| Compound | Symmetry | System | Functional | Remark | Substitution energy [eV] |
|---|---|---|---|---|---|
| tetragonal LiVN2 | I-42d, tetragonal | Hg atom occupying a Li lattice site, site fraction 1/8 | r²SCAN | doubtful | 3.52 |
| orthorhombic NbVO5 | Pnma, orthorhombic | Mn atom occupying a vanadium lattice site, site fraction 1/4 | BEEF-vdW | doubtful: it includes the strain energy of another functional's geometry | 3.85 |
| orthorhombic Ag2BiSbSe4 | Imma, orthorhombic | Te atom occupying a Se lattice site (next to 3 Ag, 1 Bi and 2 Sb), site fraction 1/16 | PET-OMat-S (machine-learned potential) | - | 0.24 |
| tetragonal Co3Si | I4/mcm, tetragonal | Ge atom occupying a Si lattice site, site fraction 1/8 | GAM | doubtful: it includes the strain energy of another functional's geometry | 1.41 |
| reidite (ZrSiO4) | - | La atom occupying a Zr lattice site, site fraction 1/4 | MACE-MPA-0 (machine-learned potential) | - | 2.17 |
| tetragonal Ca2Ni3AgSb4 | P-4m2, tetragonal | Au atom occupying an Ag lattice site, site fraction 1/4 | OFR2 | doubtful: it includes the strain energy of another functional's geometry | -0.22 |
| Nb2WCN2 | P-6m2 | P substituting for N, 1 in 8 | HSE06 | - | 2.03 |
| tetragonal ordered Hf0.25Zr0.75N | P4/mmm, tetragonal | F atom occupying a N lattice site (next to 6 Zr), site fraction 1/16 | GGA-PBEsol | - | 0.68 |
| BiSbOS2 | Cmme | As substituting for S (4-fold site), 1 in 12 | r2SCAN+D3(BJ) | doubtful | 1.16 |
| CsPbCl2Br | Cmmm | Tl substituting for Pb, 1 in 6 | r2SCAN+rVV10 | - | 1.35 |
| La3Se4 | I-43d | I substituting for Se, 1 in 16 | r2SCAN+SOC | doubtful: it includes the strain energy of another functional's geometry | 1.96 |
| NaCl-type RbBr | - | S atom occupying a Br lattice site, site fraction 1/16 | GGA-PBEsol | - | 3.33 |